{"compound": "Pa3Be2Si4", "space_group": "C2/m, #12", "method": "r2SCAN", "real permittivity ε′ at 633 nm": 3.8, "ε_2 at 633 nm": 13}
{"compound": "Rb2SnTe5", "space_group": "I4/mcm, #140", "method": "r²SCAN+rVV10", "dE_g/dP [meV/GPa]": -85.5, "theoretical hydrostatic deformation potential of the gap (dE_g/dlnV) [eV]": 1.67, "theoretical dE_g^dir/d ln V [eV]": 1.67, "bulk modulus [GPa]": 19.6}
{"compound": "LaIrGeSi2", "space_group": "I4mm, #107", "method": "r2SCAN", "remark": "metallic, and in good metals electrons carry most of the heat", "Pugh's ratio B/G": 1.85, "longitudinal sound velocity v_L [km s⁻¹]": 5.10, "shear-wave speed c_s [km s⁻¹]": 2.86, "average sound speed v_avg [km s⁻¹]": 3.18, "T_Debye [K]": 356, "lower limit of lattice thermal conductivity [W/(m·K)]": 0.85}
{"compound": "PbSnF6", "space_group": "R-3", "method": "r2SCAN", "formation energy from the elements [eV atom⁻¹]": -2.68}
{"compound": "GaCrCl2F", "space_group": "P4/mmm, #123", "method": "HSE06", "theoretical band gap [eV]": 1.66}
{"compound": "BaCa2Zn2Si2", "space_group": "R-3m", "method": "r2SCAN", "5p orbital population per Ba atom (occupied states)": 6.0, "barycentre of the filled part of the Ba 5p band referenced to the Fermi energy [eV]": -14.18, "3d orbital population per Zn atom (occupied states)": 10, "barycentre of the filled part of the Zn 3d band referenced to the Fermi energy [eV]": -8.02, "3p orbital population per Si atom (occupied states)": 4.2, "barycentre of the filled part of the Si 3p band referenced to the Fermi energy [eV]": -2.73}
{"compound": "CuPtAsSe2", "space_group": "Cmc21, #36", "method": "r2SCAN", "CIE L*": 73, "a*": -1, "CIELAB b*": 3, "chroma C*": 3}
{"compound": "CaPdAlGe2", "space_group": "I-4m2, #119", "method": "r2SCAN", "unscreened Drude ħω_p [eV]": 4.48, "smallest eigenvalue of the unscreened plasma frequency tensor [eV]": 3.75, "energy of the lowest-lying plasmon [eV]": 14.81, "solar energy absorption of an opaque layer [%]": 49, "visible transmittance T_vis at a film thickness of 10 nm [%]": 30, "hyperbolic bandwidth [eV]": 0.12}
{"compound": "Sc5Ni4Ga", "space_group": "P4/mmm", "method": "r2SCAN", "atomic volume [Å³ per atom]": 16.2}
{"compound": "YPt3Al2", "space_group": "P63/mmc, #194", "method": "r2SCAN", "4d orbital population per Y atom (occupied states)": 2.0, "barycentre of the filled part of the Y 4d band referenced to the Fermi energy [eV]": -3.02, "5d orbital population per Pt atom (occupied states)": 9.0, "barycentre of the filled part of the Pt 5d band referenced to the Fermi energy [eV]": -3.93, "3p orbital population per Al atom (occupied states)": 2.2, "barycentre of the filled part of the Al 3p band referenced to the Fermi energy [eV]": -4.13}
{"compound": "ThPu2F11", "space_group": "Ibam, #72", "method": "r²SCAN+U", "local magnetic moment on Pu [μ_B]": 3.96}
{"compound": "Sc2Mg3", "space_group": "R-3m", "method": "r2SCAN", "shortest Mg–Mg distance [angstrom]": 3.21, "shortest Sc–Mg distance [angstrom]": 3.21}
{"compound": "CuCm4O7", "space_group": "C2/m, #12", "method": "HSE06", "theoretical E_g^dir [eV]": 3.23, "theoretical E_g^SOC [eV]": 2.89}
{"compound": "LiPuI3", "space_group": "P21/m", "method": "r²SCAN+rVV10", "theoretical band gap [eV]": 0.11}
{"compound": "Ti5Pd6Cu", "space_group": "Immm, #71", "method": "r2SCAN", "average atomic basin volume of titanium from Bader analysis [Å3]": 10.5, "average atomic basin volume of palladium from Bader analysis [Å3]": 19.1, "average atomic basin volume of copper from Bader analysis [Å3]": 12.8}
{"compound": "YbRe2", "space_group": "P63/mmc", "method": "r2SCAN", "g(E_F) [per eV per atom]": 1.16}